| compound | system | method | remark | average polar displacement of Ti along a [Å] | average polar displacement of Ti along b [Å] | c component of the average Ti polar displacement [Å] | ionic polarisation using formal charges [μC/cm2] |
|---|---|---|---|---|---|---|---|
| Sb/Li co-substituted rutile TiO2 (3 Sb and 1 Li per 16 f.u., each replacing one Ti) | lowest-energy config. found, stress = 0, SG C2, ideal rutile axes, a ≤ b | DFT-PBEsol | not checked against measurements; the rutile cell can't hold a distortion that may lower it; its symmetry isn't settled; undoped rutile TiO2 comes out much too soft; includes local shifts around the defects | 0.000 | 0.000 | 0.002 | 0.3 |